DFT results

According to r²SCAN with HSE06's shift, amorphous B-Al-Zr-O (cation ratio B:Al:Zr = 62:23:15) (remark: a learned potential made the glass) has a calculated Tauc optical gap of 5.73 eV and a refractive index n at λ = 633 nm of 1.671. At the r²SCAN+rVV10 level, amorphous Si78C11N11 at 2.320 g/cm³ (remark: a learned potential made the glass) shows an elastic modulus of 126 GPa, a mean bond length of 2.181 Å, a formation energy per atom (E_form) of 0.103 eV atom⁻¹ and a p of -4.1 GPa. According to a learned potential, amorphous Te-S-Ga-Ge (22.7 at.% S, 11 at.% Ga and 8 at.% Ge, balance Te) has a density of 4.918 g/cc, a number of atoms per unit volume of 31.12 atoms/nm³ and a ⟨CN⟩ of 2.612. According to r²SCAN with HSE06's shift, amorphous Hf₂₈.₉Al₁₁.₃O₂₉.₉N₂₉.₉ (remark: a learned potential made the glass) has a calculated Tauc optical gap of 3.56 eV and a refractive index n at λ = 633 nm of 2.346. At the r²SCAN+rVV10 level, amorphous Se-S-As-Si (21 at.% S, 14 at.% As and 6 at.% Si, balance Se) (remark: a learned potential made the glass) shows a density of 3.672 g/cc, an elastic modulus of 11.8 GPa, a CN_avg of 2.26, a mean bond length of 2.313 Å and a formation energy per atom (E_form) of -0.0708 eV atom⁻¹. According to r²SCAN with HSE06's shift, amorphous Al76Hf12Si12 oxide (remark: a learned potential made the glass) has a calculated Tauc optical gap of 6.00 eV and a refractive index n at λ = 633 nm of 1.724. At the r²SCAN+rVV10 level, amorphous Ta77Pb23 oxide (remark: a learned potential made the glass) shows a density of 7.772 g/cc, an elastic modulus of 68.7 GPa, a ⟨CN_cation⟩ of 5.70, a mean bond length of 2.103 Å and a formation energy per atom (E_form) of -2.80 eV atom⁻¹. At the r²SCAN level, amorphous Al-Ge-O (cation ratio Al:Ge = 50:50) (remark: a learned potential made the glass) shows a zero-frequency dielectric constant of 8.03.